Task: estimate the DD-r2SCAN result for vanadium (V, which isn't a vacancy) on Si's site next to a vacancy of C in 4H-SiC in P63mc (on the hexagonal site of C and the quasi-cubic site of Si, net spin 0 μB at charge -1 and 1 μB at charge -2, in a metastable form at charge -1) (remark: may be a broken-symmetry spin state).
Answer: (2−/−) charge transition level above the VBM 2.42 eV and (2−/−) charge transition level below the CBM 1.08 eV

Q: What does r2SCAN with HSE06 band edges give for Au_B in zincblende boron phosphide in F4̄3m, no. 216 (remark: spin-orbit coupling matters here, and is left out; less sure for a partly filled d or f shell; a charge may not be stable)?
A: The (+/2+) charge transition level above the VBM is 0.13 eV and the (+/2+) charge transition level below the CBM is 1.83 eV.

Q: What does DFT-r2SCAN give for a single Ti interstitial in amorphous SiOₓ, x = 1.5 (mean over cells' lowest sites) (remark: not checked against measurements; the glass is a bond-switching model; inside a band)?
A: The (2+/3+) charge transition level above the VBM is -1.29 eV.

Q: What does DFT-HSE06 give for the Siᵢ-Bi_Si complex in silicon-I (net spin 1 μB at charge 0 and 0 μB at charge -1) (remark: it has rearranged away from the named sites)?
A: The (−/0) charge transition level above the VBM is 0.92 eV and the (−/0) charge transition level below the CBM is 0.22 eV.

Q: What does DD-RSH-CAM give for Clᵢ in cubic cadmium telluride (remark: a lower state may be missing; spin-orbit coupling matters here, and is left out; this method missed its lab check)?
A: The (−/+) charge transition level above the VBM is 0.80 eV and the (−/+) charge transition level below the CBM is 1.16 eV.

Q: What does HISS give for Ti on Al's site next to interstitial H in wurtzite AlN in P63mc (net spin 0 μB at charge +2 and 1 μB at charge +1, in a metastable form at charge +1) (remark: one charge is never the lowest (negative U); the pair isn't bound at some charges; this method missed its lab check)?
A: The (+/2+) charge transition level above the VBM is 3.17 eV and the (+/2+) charge transition level below the CBM is 3.44 eV.

Task: estimate the DD-r2SCAN result for Al on C's site next to Si on C's site in C in Fd-3m (in its lowest form at each charge) (remark: the pair may not be bound).
Answer: (0/+) charge transition level above the VBM 2.83 eV, pressure derivative of the (+1/0) level position above the valence-band maximum 16 meV/GPa and ∂(E_CBM − ε(+1/0))/∂P -10 meV/GPa

Task: estimate the DD-r2SCAN result for Tc_Ge in rutile germanium dioxide in P4₂/mnm, no. 136 (net spin 2 μB at charge +1 and 3 μB at charge 0).
Answer: (0/+) charge transition level above the VBM 1.58 eV and (0/+) charge transition level below the CBM 3.42 eV

Task: estimate the DD-RSH-CAM result for Re_Y in YAl₃N₄ (yttrium aluminum nitride) in Cm, no. 8 (an ordered alloy) (remark: spin-orbit coupling matters here, and is left out; less sure for a partly filled d or f shell).
Answer: (2+/3+) charge transition level above the VBM 1.36 eV, (2+/3+) charge transition level below the CBM 2.90 eV, (+/2+) charge transition level above the VBM 2.36 eV, (+/2+) charge transition level below the CBM 1.90 eV, (0/+) charge transition level above the VBM 3.24 eV and (0/+) charge transition level below the CBM 1.02 eV

Task: estimate the DFT-HSE06 result for Al on Ga's site next to a vacancy of Zn in InGaZnO4 in P2/m (with its cations ordered, net spin 0 μB at charge 0 and 1 μB at charge -1, in a metastable form at charge 0) (remark: one charge is never the lowest (negative U); may be a broken-symmetry spin state).
Answer: (−/0) charge transition level above the VBM 0.82 eV and (−/0) charge transition level below the CBM 2.20 eV

Q: What does HISS give for the Hᵢ-Ga_Al complex in sapphire (alumina) (net spin 1 μB at charge -2 and 0 μB at charge -3, in a metastable form at charge -3) (remark: the pair isn't bound at some charges; this method missed its lab check)?
A: The (3−/2−) charge transition level above the VBM is 8.82 eV and the (3−/2−) charge transition level below the CBM is 0.62 eV.

Task: estimate the r2SCAN with HSE06 band edges result for Mn_Zr in HZO (HfZrO₄) in Cmmm, no. 65 (remark: less sure for a partly filled d or f shell; the host's gap may be too narrow; this method missed its lab check).
Answer: (−/0) charge transition level above the VBM 2.35 eV, (−/0) charge transition level below the CBM 2.95 eV, (2−/−) charge transition level above the VBM 2.96 eV and (2−/−) charge transition level below the CBM 2.33 eV

Q: What does DFT-HSE06 give for C on O's site in monoclinic ZrO2 in P21/c (on the O site with 4 Zr neighbours at a mean 2.21 Å, net spin 1 μB at charge +1 and 0 μB at charge 0, in a metastable form at charge +1) (remark: one charge is never the lowest (negative U))?
A: The (0/+) charge transition level above the VBM is 2.89 eV and the (0/+) charge transition level below the CBM is 2.40 eV.

Q: What does DFT-HSE06 give for Cu_Bi in Aurivillius-phase strontium bismuth tantalate in Cmc2₁, no. 36 (remark: less sure for a partly filled d or f shell; a charge may not be stable; the host's gap is unsure; this method missed its lab check)?
A: The (2−/−) charge transition level above the VBM is 3.26 eV and the (2−/−) charge transition level below the CBM is 0.50 eV.

Q: What does DD-PBE0 on r2SCAN geometries give for an extra Fe atom in amorphous fluorosilicate glass (SiOF) with 7% F (mean over cells' lowest sites) (remark: not checked against measurements; the glass is a bond-switching model)?
A: The (2+/3+) charge transition level above the VBM is 0.52 eV, the (+/2+) charge transition level above the VBM is 5.99 eV, the (0/+) charge transition level above the VBM is 6.53 eV and the (−/0) charge transition level above the VBM is 8.96 eV.

Task: estimate the G₀W₀@r2SCAN + r2SCAN relaxation energies result for Ta_Zn in MgZn₇Se₈ (magnesium zinc selenide) in F4̄3m, no. 216 (an ordered alloy, on the 4b site with 4 Se neighbours at a mean 2.47 Å) (remark: spin-orbit coupling matters here, and is left out; less sure for a partly filled d or f shell; an unsure finite-size correction; the host's gap may be too narrow; not converged with the cell's size; not checked against measurements).
Answer: (2+/3+) charge transition level above the VBM 0.84 eV

Task: estimate the DFT-HSE06 result for Se_O in rhombohedral lithium niobate in R3c, no. 161 (remark: a less sure level; the host's gap is unsure).
Answer: (2+/4+) charge transition level above the VBM 2.49 eV, (2+/4+) charge transition level below the CBM 2.64 eV, (0/2+) charge transition level above the VBM 3.00 eV and (0/2+) charge transition level below the CBM 2.13 eV

Q: What does r2SCAN with HSE06 band edges give for Ta on Al's site in luzonite Ga3AlAs4 in P-43m (an ordered alloy) (remark: spin-orbit coupling matters here, and is left out; less sure for a partly filled d or f shell)?
A: The (+/2+) charge transition level above the VBM is 0.31 eV, the (+/2+) charge transition level below the CBM is 1.36 eV, the (0/+) charge transition level above the VBM is 0.67 eV and the (0/+) charge transition level below the CBM is 1.01 eV.

Q: What does HISS give for In on Hf's site next to interstitial H in monoclinic HfO2 in P21/c (net spin 0 μB at charge 0 and 1 μB at charge -1) (remark: one charge is never the lowest (negative U); this method missed its lab check)?
A: The (−/0) charge transition level above the VBM is 6.37 eV and the (−/0) charge transition level below the CBM is 0.20 eV.

Task: estimate the DFT-HSE06 result for Y_ad on free-standing ML InSe (remark: the same atoms are lower as another defect; a charge is only barely stable; such values missed their lab check).
Answer: (−/0) charge transition level above the VBM 2.12 eV, (−/0) charge transition level below the CBM 0.15 eV and ε(0/-1) − E_vac -4.31 eV

Task: estimate the DD-RSH-CAM + a hydrogenic model with r2SCAN's band mass result for Naᵢ in InAlP₂ (indium aluminum phosphide) in P4̄m2, no. 115 (remark: a lower state may be missing; this method missed its lab check).
Answer: (0/+) charge transition level above the VBM 2.33 eV and (0/+) charge transition level below the CBM 0.05 eV

Q: What does r2SCAN+rVV10 give for Al_ads on free-standing monolayer puckered SnS (remark: one charge is never the lowest in HSE06 (negative U); such values missed their lab check)?
A: The (0/+) charge transition level above the VBM is 1.33 eV, the (0/+) charge transition level below the CBM is 0.54 eV, the ε(+1/0) − E_vac is -3.63 eV, the (−/0) charge transition level above the VBM is 1.41 eV, the (−/0) charge transition level below the CBM is 0.46 eV and the ε(0/-1) − E_vac is -3.54 eV.

Task: estimate the DFT-r2SCAN result for an added Au atom in a-Si₂N₂O (mean over cells' lowest sites) (remark: not checked against measurements; a learned potential made the glass).
Answer: (−/+) charge transition level above the VBM 1.33 eV

Q: What does r2SCAN+rVV10 with HSE06 band edges give for P on Mg's site in MgZnSe2 in P-4m2 (an ordered alloy) (remark: the host's gap may be too narrow)?
A: The (0/+) charge transition level above the VBM is 1.76 eV, the (0/+) charge transition level below the CBM is 1.18 eV, the (−/0) charge transition level above the VBM is 2.42 eV and the (−/0) charge transition level below the CBM is 0.52 eV.

Q: What does HSE06 on r2SCAN geometries give for an extra Ni atom in organosilicate glass (SiCOH) with one methyl group to three Si (mean over cells' lowest sites) (remark: not checked against measurements; the glass is a bond-switching model)?
A: The (+/2+) charge transition level above the VBM is 1.80 eV, the (0/+) charge transition level above the VBM is 4.77 eV and the (−/0) charge transition level above the VBM is 5.51 eV.

Q: What does DFT-HSE06 give for the Mn_Ga-Be_Ga complex in wurtzite gallium nitride in P6₃mc, no. 186 (in its lowest form at each charge) (remark: its two charges lie on unlike sites or axes; not checked against measurements)?
A: The (−/0) charge transition level above the VBM is 1.35 eV, the pressure derivative of the (0/-1) level position above the valence-band maximum is 12 meV/GPa and the ∂(E_CBM − ε(0/-1))/∂P is 26 meV/GPa.

Q: What does r2SCAN with HSE06 band edges give for Pdᵢ in corundum-type gallium oxide (remark: a lower state may be missing; less sure for a partly filled d or f shell; an unsure finite-size correction; the host's gap may be too narrow)?
A: The (3+/4+) charge transition level above the VBM is 1.81 eV, the (3+/4+) charge transition level below the CBM is 2.83 eV, the (2+/3+) charge transition level above the VBM is 2.08 eV and the (2+/3+) charge transition level below the CBM is 2.56 eV.

Task: estimate the DFT-r2SCAN result for Mn_In in bixbyite indium oxide in Ia3̄, no. 206 (on the In site with 6 O neighbours at a mean 2.18 Å, net spin 3 μB at charge +1 and 4 μB at charge 0, in a metastable form at charge 0) (remark: one charge would lose its carrier to a band; this method missed its lab check).
Answer: (0/+) charge transition level above the VBM 1.81 eV and (0/+) charge transition level below the CBM -0.14 eV

Q: What does r2SCAN+rVV10 give for silver atom replacing molybdenum in a free-standing 2H-MoTe₂ monolayer (remark: such values missed their lab check)?
A: The (0/+) charge transition level above the VBM is 0.13 eV, the (0/+) charge transition level below the CBM is 1.05 eV, the ε(+1/0) − E_vac is -4.95 eV, the (−/0) charge transition level above the VBM is 0.85 eV, the (−/0) charge transition level below the CBM is 0.32 eV and the ε(0/-1) − E_vac is -4.22 eV.

Task: estimate the r2SCAN with HSE06 band edges result for interstitial Ru in WO3 in P21/c (remark: a lower state may be missing; less sure for a partly filled d or f shell; an unsure finite-size correction; the host's gap is unsure).
Answer: (5+/6+) charge transition level above the VBM 0.97 eV, (5+/6+) charge transition level below the CBM 2.14 eV, (4+/5+) charge transition level above the VBM 1.68 eV and (4+/5+) charge transition level below the CBM 1.43 eV

Q: What does r2SCAN+rVV10 with HSE06 band edges + a hydrogenic model with r2SCAN's band mass give for Cu_Bi in BiSbTe₃ in P2/m, no. 10 (an ordered alloy) (remark: an unsure finite-size correction; spin-orbit coupling matters here, and is left out; less sure for a partly filled d or f shell; this method missed its lab check)?
A: The (−/0) charge transition level above the VBM is 0.00 eV, the (−/0) charge transition level below the CBM is 0.60 eV, the (2−/−) charge transition level above the VBM is 0.00 eV and the (2−/−) charge transition level below the CBM is 0.60 eV.

Q: What does HISS give for Pt on Mg's site in MgO in Fm-3m (net spin 2 μB at charge 0 and 1 μB at charge -1) (remark: this method missed its lab check)?
A: The (−/0) charge transition level above the VBM is 5.55 eV and the (−/0) charge transition level below the CBM is 2.26 eV.